Simulation summary

compound; symmetry; system; method; remark; heat of formation [eV per atom]; experiment
WNb; No. 11; -; PBE; -; -0.05; -
Mo4W3; No. 166; -; PBEsol; -; 0.40; -
CoPt3Si4; Pm; -; PET-OMat-S (machine-learned potential); -; -0.64; -
Co2Li9Ba; No. 191; -; LAK; doubtful: it includes the strain energy of another functional's geometry; 0.29; -
NbTiSrBaO6; No. 216; -; SCAN; doubtful: it includes the strain energy of another functional's geometry; -3.30; -
Ni7PtGe2Si6; No. 6; -; MACE-MPA-0 (machine-learned potential); -; -0.47; -
AlGa3O6; R3; -; PBEsol; -; -2.21; -
V3NdSr2O8; No. 12; -; PBE+U; -; -2.92; -
SnInCuAu2; No. 156; -; r2SCAN; -; -0.07; -
PbCdCa; No. 189; -; WC; doubtful: it includes the strain energy of another functional's geometry; -0.45; -
Sn3Ag2; No. 164; -; PBE+D3(BJ); -; 0.10; -
Mn3MgLi2O8; No. 166; -; PBE; -; -2.01; -
27R-silicon carbide; -; -; r2SCAN; -; -0.36; SiC (cubic, beta, F-43m): formation enthalpy -65.3 kJ/mol (298.15 K)
VNb3S4Se4; P-3m1; -; PBE+D3(BJ); -; -0.96; -
Li2NbBiS6; R-3; -; PBE; doubtful: it includes the strain energy of another functional's geometry; -0.56; -
Al2In4As5Sb; No. 8; -; r2SCAN; -; -0.42; -
Sr2NbZrO6; P4/mmm; -; PBE; doubtful: it includes the strain energy of another functional's geometry; -3.14; -
V4N; Pm-3m; -; PBE; -; -0.45; -
SnHfS4; No. 74; -; PBEsol; -; -0.95; -
Ni3Fe5; No. 65; -; PBE; -; 0.00; -
W3HfSi4; No. 25; -; PBEsol; -; -0.19; -
Co3Ru3MoTa; No. 99; -; LDA; doubtful: it includes the strain energy of another functional's geometry; -0.12; -
AlCuIrRu; No. 99; -; PBEsol; -; -0.17; -
B6N5Sb; R32; -; MACE-MPA-0 (machine-learned potential); doubtful: it includes the strain energy of another functional's geometry; -0.34; -
YTaC2; R-3m; -; PBEsol; -; -0.57; -
AlGaCu2O4; No. 164; -; rSCAN; -; -1.88; -
NiCoPt2Si4; No. 6; -; PBE; -; -0.60; -
AlGaIn2O6; No. 8; -; PBE; -; -1.85; -
Li4Br3Cl; No. 221; -; PET-OMAD-S (machine-learned potential); -; -1.70; -
TaWTiC3; No. 15; -; r2SCAN; doubtful: it includes the strain energy of another functional's geometry; -0.59; -
pyrite-type palladium diselenide; -; cubic FeS2 (pyrite) type input geometry; LDA; -; -0.31; -
NiPdCo2Ge4; No. 6; -; PET-OMat-S (machine-learned potential); -; -0.29; -